WTiLa<sub>2</sub>S<sub>6</sub> (P2<sub>1</sub>) / r2SCAN+rVV10 / formation energy: -1.86 eV atom⁻¹
Mn<sub>2</sub>SrP<sub>2</sub> (P-3m1) / the RPA on formation and cohesion (on r2SCAN's orbitals) (remark: from α-Mn) / formation energy E<sub>f</sub> at the RPA level: -0.93 eV atom⁻¹
(0001)-oriented KSbO<sub>3</sub> surface (R-3) / r2SCAN+rVV10 / surface energy σ: 0.38 J/m²
W<sub>2</sub>NiO<sub>6</sub> (P1) / r2SCAN+U / volume: 11.7 Å3/atom
Ge2Bi5 (P-3m1) / r2SCAN+rVV10 / magnetic moment: 0.00 μB/atom
SnCuCaS<sub>2</sub> (Pm) / PET-MAD, harmonic, on a structure that the potential relaxed and DFT didn't / lowest Γ-point optical phonon frequency from a machine-learned potential (negative if imaginary): 5 1/cm / ML-potential frequency of the top Gamma-point phonon excluding the LO shift: 345 1/cm / lowest cell-doubling zone-boundary phonon frequency (MLIP, imaginary modes shown as negative): 2 1/cm / frequency of the most unstable phonon mode with a machine-learned interatomic potential (negative, or 0 if all modes are stable): 0 1/cm / highest phonon frequency from a machine-learned interatomic potential: 345 1/cm / first moment of the normalised phonon DOS from a machine-learned potential: 163 1/cm
CoCa<sub>2</sub>O<sub>4</sub> (Fddd) / PBE0 / calculated band-gap energy: 3.67 eV
W3Re2B4C3 (R3m) / r²SCAN / shear modulus μ: 258.9 GPa / modulus of elasticity: 632 GPa
In<sub>3</sub>ScSe<sub>6</sub> (R3m) / r2SCAN+rVV10 / crystallographic density D<sub>x</sub>: 5.39 g/cm3 / formation energy ΔE<sub>cp</sub> relative to the most competing phases: 25 meV per atom / cohesive energy of the solid: 3.81 eV atom⁻¹
Ir<sub>3</sub>Ni<sub>2</sub>Th (P6/mmm) / r2SCAN, from the elastic constants / longitudinal elastic wave velocity of the polycrystalline aggregate: 4.81 km/s / transverse elastic wave velocity v<sub>t</sub> of the polycrystalline material: 2.47 km/s / elastic Debye temperature: 326 K
RuFe<sub>3</sub>CaSrSi<sub>4</sub> (P4/nmm) / PBEsol / shear modulus μ: 69 GPa / modulus of elasticity: 167 GPa
CrMgScH<sub>6</sub> (F-43m), double counting: fixed, bands: r2scan, kelvin: 600 / r2SCAN+DMFT at 600 K with a fixed double counting, paramagnetic / calculated paramagnetic-phase band gap from dynamical mean-field theory: 0.0 eV / maximum persistent local magnetic moment along one axis in the paramagnetic state (DMFT): 0.99 Bohr magnetons / largest unscreened (instantaneous) local moment along one axis within DMFT: 1.85 Bohr magnetons